{"compound": "tetragonal HSTa2", "space_group": "P4/nmm, tetragonal", "method": "r2SCAN+rVV10", "magnetic moment [Bohr magnetons per atom]": 0.00}
{"compound": "rhombohedral strontium zirconium nitride SrZrN2", "space_group": "R-3m, rhombohedral", "method": "r²SCAN", "magnetic moment [Bohr magnetons per atom]": 0.00}
{"compound": "rhombohedral radium tin telluride Ra3Sn2Te6", "space_group": "R-3c, rhombohedral", "method": "HSE06", "magnetic moment [Bohr magnetons per atom]": 0.00}
{"compound": "orthorhombic copper titanium oxide CuTi11O24", "space_group": "Immm, orthorhombic", "method": "r2SCAN+U", "magnetic moment [Bohr magnetons per atom]": 0.00}
{"compound": "monoclinic copper indium aluminum oxide Cu2InAlO4", "space_group": "P2/c, monoclinic", "method": "r²SCAN", "magnetic moment [Bohr magnetons per atom]": 0.00}
{"compound": "triclinic lithium molybdenum selenide Li2Mo3Se4", "space_group": "P-1, triclinic", "method": "r²SCAN", "magnetic moment [Bohr magnetons per atom]": 0.00}
{"compound": "monoclinic Ba3NO4P", "space_group": "P21/c, monoclinic", "method": "r²SCAN", "magnetic moment [Bohr magnetons per atom]": 0.00}
{"compound": "monoclinic titanium vanadium beryllium germanide Ti47VBeGe47", "space_group": "Pm, monoclinic", "method": "r²SCAN", "remark": "the magnetic order is undecided", "magnetic moment [Bohr magnetons per atom]": 0.00}
{"compound": "Cs2Y2Ti3O10", "space_group": "P21/c", "method": "r2SCAN+U+rVV10", "magnetic moment [Bohr magnetons per atom]": 0.00}
{"compound": "monoclinic rubidium gallium telluride RbGa3Te4", "space_group": "P2/m, monoclinic", "method": "r2SCAN+rVV10", "magnetic moment [Bohr magnetons per atom]": 0.00}
{"compound": "orthorhombic CaS2Sc2Si", "space_group": "Cmcm, orthorhombic", "method": "r²SCAN", "magnetic moment [Bohr magnetons per atom]": 0.00}
{"compound": "monoclinic AsClSe", "space_group": "P21/c, monoclinic", "method": "r2SCAN+rVV10", "magnetic moment [Bohr magnetons per atom]": 0.00}
{"compound": "Ag5Au4Al", "space_group": "P4/m", "method": "r²SCAN", "magnetic moment [Bohr magnetons per atom]": 0.00}
{"compound": "hexagonal PtTl intermetallic", "space_group": "P6/mmm, hexagonal", "method": "r²SCAN", "magnetic moment [Bohr magnetons per atom]": 0.00}
{"compound": "tetragonal titanium zinc antimonide TiZnSb", "space_group": "P4/nmm, tetragonal", "method": "r²SCAN", "magnetic moment [Bohr magnetons per atom]": 0.00}
{"compound": "tetragonal As3Hf4S3SeSi9Ta4", "space_group": "P4mm, tetragonal", "method": "r²SCAN", "magnetic moment [Bohr magnetons per atom]": 0.00}
{"compound": "TlLaO2", "space_group": "R-3m", "method": "r2SCAN+rVV10", "magnetic moment [Bohr magnetons per atom]": 0.00}
{"compound": "tetragonal scandium copper silicide ScCu2Si2", "space_group": "I4/mmm, tetragonal", "method": "r²SCAN", "magnetic moment [Bohr magnetons per atom]": 0.00}
{"compound": "monoclinic potassium lanthanum thorium oxide KLa5Th2O2", "space_group": "C2/m, monoclinic", "method": "r2SCAN+rVV10", "magnetic moment [Bohr magnetons per atom]": 0.00}
{"compound": "tetragonal BeCdPo2", "space_group": "I-42d, tetragonal", "method": "r2SCAN+rVV10", "magnetic moment [Bohr magnetons per atom]": 0.00}
{"compound": "orthorhombic lanthanum thorium germanide La5Th3Ge6", "space_group": "Amm2, orthorhombic", "method": "r²SCAN", "magnetic moment [Bohr magnetons per atom]": 0.00}
{"compound": "trigonal lanthanum gadolinium oxide (LaGdO3)", "space_group": "P3m1, trigonal", "method": "r²SCAN", "remark": "the magnetic order is undecided", "magnetic moment [Bohr magnetons per atom]": 1.40}
{"compound": "tetragonal magnesium indium sulfide (MgIn2S4)", "space_group": "I-42m, tetragonal", "method": "HSE06", "magnetic moment [Bohr magnetons per atom]": 0.00}
{"compound": "triclinic IrK7O24Ta7Y", "space_group": "P1, triclinic", "method": "r2SCANh", "magnetic moment [Bohr magnetons per atom]": 0.00}
{"compound": "cubic potassium bismuth telluride KBiTe2", "space_group": "Fd-3m, cubic", "method": "r2SCAN+rVV10", "magnetic moment [Bohr magnetons per atom]": 0.00}
{"compound": "Sc3ZrGaSi2Te", "space_group": "Cmcm", "method": "r2SCAN+rVV10", "magnetic moment [Bohr magnetons per atom]": 0.00}
{"compound": "monoclinic C9Ga2Mg4Mo6Ta6", "space_group": "C2/m, monoclinic", "method": "r²SCAN", "magnetic moment [Bohr magnetons per atom]": 0.00}
{"compound": "orthorhombic CaGe2O5", "space_group": "Pbcn, orthorhombic", "method": "r²SCAN", "magnetic moment [Bohr magnetons per atom]": 0.00}
{"compound": "Ac3Si6N11", "space_group": "P-421m", "method": "r²SCAN", "magnetic moment [Bohr magnetons per atom]": 0.00}
{"compound": "orthorhombic lutetium chromium oxide Lu2CrO6", "space_group": "P212121, orthorhombic", "method": "r²SCAN", "magnetic moment [Bohr magnetons per atom]": 0.00}
{"compound": "orthorhombic In2Mg3O12Si3", "space_group": "Pnma, orthorhombic", "method": "PBEsol", "magnetic moment [Bohr magnetons per atom]": 0.00}
{"compound": "orthorhombic Mn2PSiTa2", "space_group": "Pmc21, orthorhombic", "method": "r2SCAN+rVV10", "magnetic moment [Bohr magnetons per atom]": 0.00}